First-principles data

r2SCAN gives Sr3P14 (P21/c) a F_vib(50 K) of 45 meV per atom, a F_vib(100 K) of 41 meV per atom, a F_vib(200 K) of 25 meV per atom, a F_vib(298 K) of -1 meV per atom, a F_vib(600 K) of -119 meV per atom and a F_vib(1000 K) of -334 meV per atom.
r²SCAN+SOC gives BaBiAlS4 (P21/m) an intrinsic Seebeck coefficient at 900 K with DOS scattering of 623 μV/K.